Calculated properties

compound	space group	case	theory	result
rhombohedral NbSn₂S₆	R3̄	nanosheet, 1 layer	rVV10	D(E) averaged from about 0.2 eV below to about 0.2 eV above E_F 0.259 states/eV per atom
monoclinic V₇W₂Mo₂	C2/m	(001) surface plane, 5.7 Å film	r²SCAN	D(E) averaged from about 0.2 eV below to about 0.2 eV above E_F 0.993 states/eV per atom
rutile chromium dioxide	-	(100) surface plane, 4.4 Å film	rev-vdW-DF2+U	D(E) averaged from about 0.2 eV below to about 0.2 eV above E_F 0.151 states/eV per atom; spin polarization near E_F 100 %; maximum local spin moment 2.460 μ_B
hexagonal LuCuSi	P6₃/mmc	(112̄0) surface plane, 6.1 Å film	GGA-PBEsol	D(E) averaged from about 0.2 eV below to about 0.2 eV above E_F 0.860 states/eV per atom
hexagonal SrPt₂Ge	P6₃/mmc	-	MS-B86bl	D(E) averaged from about 0.2 eV below to about 0.2 eV above E_F 0.472 states/eV per atom
MoAs2	Cmc21	(110) surface, 9.3 Å film	r²SCAN	D(E) averaged from about 0.2 eV below to about 0.2 eV above E_F 0.600 states/eV per atom
cubic TiNiSb	F4̄3m	(110) surface plane, 6.2 Å film	HISS	D(E) averaged from about 0.2 eV below to about 0.2 eV above E_F 0.523 states/eV per atom
HfPt2	I4/mmm	(110) surface, 12.1 Å film	HSE	D(E) averaged from about 0.2 eV below to about 0.2 eV above E_F 0.249 states/eV per atom
orthorhombic TiPt	Pnma	-	r²SCAN	D(E) averaged from about 0.2 eV below to about 0.2 eV above E_F 0.591 states/eV per atom
tetragonal La₂PAs	P4/mmm	(110) surface plane, 6.0 Å film	GGA-PBEsol	D(E) averaged from about 0.2 eV below to about 0.2 eV above E_F 0.072 states/eV per atom
tetragonal V₈Cr	I4/mmm	(100) surface plane, 13.3 Å film	HSE03	D(E) averaged from about 0.2 eV below to about 0.2 eV above E_F 0.911 states/eV per atom
tetragonal Sc₂NiAl	P4/mmm	(110) surface plane, 6.8 Å film	HSE	D(E) averaged from about 0.2 eV below to about 0.2 eV above E_F 0.559 states/eV per atom